DFT results

ωB97M-V//r2SCAN+rVV10 gives Cu(acac)2 adsorbed on α-cristobalite SiO2(101) with 4.9 single silanols per nm² (coverage 0.61 per nm², intact) (remark: the same calculation in r2SCAN+rVV10 missed its lab check) an E$_{slab}$+ads − E$_{slab}$ − E$_{ads}$,free of -1.63 eV.
ωB97M-V//ωB97X-D3(BJ) gives gaseous CF3CF=CHF (name: (Z)-1,2,3,3,3-pentafluoropropene) a carbon 2p content of the orbital vacated by vertical electron removal of 64 %, a fluorine 2p content of the orbital vacated by vertical electron removal of 30 %, a fraction of the vertically ionized orbital outside the occupied free-atom shells of 6 % and an RMS radius of the vertically ionized orbital of 1.4 Å.
RPBE predicts that substitutional Al on the Ru site at the 52.2° Σ75 (3 $\bar{4}$ 0)/(2 $\bar{1}$1 10) asymmetric grain boundary in CsCl-type RuAl (lowest arrangement found, 3.0 antisite atoms per nm²) (remark: not checked against measurements) has a mean energy change per antisite atom on segregation from a substitutional site in bulk RuAl (negative if bound) of -1.05 eV.
HISS predicts that a Si dangling bond (backed by one Ge, one O and one Si) with Al in place of the Si near the interface of HfO2/SiO2 on Si0.75Ge0.25(001) strained to Si (0.6 Å into the Si0.75Ge0.25 from interface 1, the upper (001) face of Si0.75Ge0.25 against SiO2) (remark: one site in one model; shallow levels aren't counted) has a q (E$_{VBM}$ ≤ E$_F$ ≤ E$_{CBM}$, Si$_{0.75}$Ge$_{0.25}$) of 0.00 e.
HSE06 on r2SCAN+rVV10 geometries gives rock-salt GaN doped with 41.7 at.% Lu (cation basis) (stress-free, one quasi-random Ga28Lu20N48 cell) (remark: this method missed its lab check) a calculated band gap (counting any defect levels) of 2.5 eV.
LAK on r2SCAN geometries gives a Zn atom (bonded to 4 O; 3.30 Å from the defect) at an O vacancy holding two H (charge 0; as two H on metals; the missing O was bonded to 3 In and 1 Ga; nearest metals Ga at 1.9 Å, In at 2.3 Å, In at 2.4 Å, In at 2.8 Å and In at 3.6 Å) in InGaZnO$_4$ in a low-density amorphous state at 5.53 g/cm³ (remark: such values missed their lab check; a learned potential made the glass; includes a lasting rearrangement of the glass) a ⁶⁷Zn C_Q of -21.1 MHz.
rev-vdW-DF2 predicts that the band of the rock of CH3 bonded to C (mixed with the twist of CH2 bonded to C and Zn; wag of CH2 bonded to C and Zn; the lower in wavenumber of 2 such; 2 modes per cell) at the reacting site after the step O-H* + ZnEt2 → O-ZnEt* + C2H6 on HfO$_2$($\bar{1}$11) (monoclinic, hydroxylated, terminal OH 2.3/nm², bridging OH 2.3/nm²) (1.3 nm² cell) (remark: such values missed their lab check in r2SCAN+rVV10; the product may have lower forms) has an intensity-weighted mean harmonic frequency of 917 cm^-1.
PBEsol gives the open step along [11-2] on the (111) surface of CoSi2 (fluorite structure, unreconstructed, terrace ending in a whole Si-Co-Si layer, one layer high, from the vicinal (375) surface with terraces 9.4 Å wide, third lowest-energy edge termination in PBEsol at midway chemical potentials, whose least coordinated atom is Co with 4 neighbours, with 1 fewer Si atom per period than the crystal and its terraces would have, mean over the Si atoms with 6 neighbours within 2.76 Å) an outward displacement from the bulk position normal to the vicinal surface of -0.15 Å and an average change from bulk in the lengths of bonds to neighboring atoms of -2.4 %.
PBEsol on HSE06 geometries gives the model's 67 N atoms bonded to three Si in the amorphous Si3N4 in a stack of SiO$_2$-on-Si$_3$N$_4$ structure (model no. 2) (remark: atoms' shifts narrowly missed their lab check; one small model of the interface) an average initial-state binding-energy shift ΔE$_B$ of the N 1s level from its mean in the interior of the amorphous Si$_3$N$_4$ of 0.03 eV, a lower end of the range of initial-state N 1s binding energy shifts from the average line inside the amorphous Si$_3$N$_4$ of -0.88 eV and a maximum initial-state N 1s XPS chemical shift, measured from the mean peak position inside the amorphous Si$_3$N$_4$ of 0.88 eV.
ωB97X-D3(BJ) predicts that gaseous MoCpH(CO)2⁺ (doublet, cation of: dicarbonyl(cyclopentadienyl)hydridomolybdenum) has a Mo Hirshfeld charge of 0.55 e, a Cp ligand charge (Hirshfeld) of 0.31 e, a Hirshfeld atomic charge of the terminal H on the Mo centre of -0.02 e, a sum of the C and O Hirshfeld charges in each carbonyl ligand of 0.08 e, an unpaired spin population on molybdenum from Hirshfeld analysis of 0.83 and a Cp spin population (Hirshfeld) of 0.06.
r2SCAN+rVV10 predicts that atomic Cl adsorbed on clean Cu(100) (coverage 0.99 per nm²) has a shortest bond from adsorbate Cl to surface Cu of 2.45 Å.
ωB97M-V/SMD//B3LYP-D4 gives the breaking of the silicon-silicon bond in Si(SiH$_3$)$_2$(OH)-SiH$_3$ (a molecular model of silicon) by the HF$_2$⁻ ion in water (4 further explicit waters, etchant at 1 mol/L, associative path) (remark: this method missed its lab check) an effective activation Gibbs energy at 25 °C (maximum rise above the lowest preceding minimum, reactants included) of 72.6 kJ/mol, a common logarithm of the transition-state theory (TST) rate per bond per second in 1 molar etchant at 25 °C of 0.1 and a log_10 of the per-bond second-order Eyring rate constant (M⁻¹ s⁻¹) at 25 °C in the dilute limit of 0.1.
r2SCAN gives a Ga atom (neighbours O at 1.90, 1.91 and 1.91 Å; H at 2.13 Å; nearest metal Ga at 2.96 Å; 1.97 Å from the defect) with the most spin in its sphere at an O vacancy holding one H (charge 0; as H on metal; the missing O was bonded to 3 Ga; nearest metals Ga at 1.8 Å, Ga at 2.0 Å, Ga at 2.2 Å, Ga at 3.2 Å and Ga at 3.3 Å) in amorphous Ga$_2$O$_3$ (remark: a learned potential made the glass; this form is never the stable one in HSE06) a s-like net spin within the atom's PAW radius of 0.227 electrons, a p component of the local spin magnetization in the PAW sphere of 0.124 electrons and a d-projected spin population within the atomic PAW sphere of -0.004 electrons.
r2SCAN+rVV10 gives the reaction [C6H15O3Si]* + Ru(PhEt)(Et-chd) → [C6H15O3Si]Ru(PhEt)* + Et-chd (Ru(PhEt)(Et-chd) = (1-ethyl-1,4-cyclohexadiene)(ethylbenzene)ruthenium) at a full inhibitor layer of trimethoxy(propyl)silane (bound by Si(nPr)(OMe)3 → SiC6H15O3* + ½ H2; 1.9 per nm²), less one molecule per cell, on bare Ru(0001) (1.57 nm² cell) (remark: not checked against measurements) a reaction energy from the separated reactants to the separated products of 2.26 eV.
PBEsol predicts that a Zr-site vacancy (V$_{Zr}$) in orthorhombic ZrAl (space group Cmcm) (remark: the same calculation in r2SCAN missed its lab check on diffusion in compounds; its lowest form is Al vacancy plus Al on Zr's site) has an effective E$_f$ of the defect in stoichiometric material at 300 °C of 2.76 eV.
r2SCAN predicts that an O atom (bonded to 3 In and 1 Ga; to 4 In without the defect; 2.51 Å from the defect) at interstitial H (charge -1; as a hydroxyl; nearest metals In at 2.5 Å, In at 2.7 Å, Zn at 2.7 Å, In at 2.8 Å and Ga at 3.0 Å) in amorphous In-Ga-Zn oxide (In:Ga:Zn = 2:1:1) (remark: such values missed their lab check; a learned potential made the glass; metals trap two of the electrons, and in HSE06 such forms are almost never as stable as charge +1; includes a lasting rearrangement of the glass) has a ¹⁷O NMR quadrupolar coupling parameter C_Q of 1.29 MHz and an asymmetry η$_Q$ of the quadrupole coupling tensor of 0.49.